amorphous InGaZnO₄, O atom (bonded to 2 In, 1 Ga and 1 Zn; 2.91 Å from the defect) at an O vacancy (charge 0; the missing O was bonded to 3 In; nearest metals In at 1.7 Å, In at 1.8 Å, In at 2.1 Å, Zn at 3.1 Å and In at 3.2 Å)
functional: LAK on r²SCAN geometries
remark: such values missed their lab check; a learned potential made the glass
¹⁷O quadrupole coupling constant (C_Q): 1.78 MHz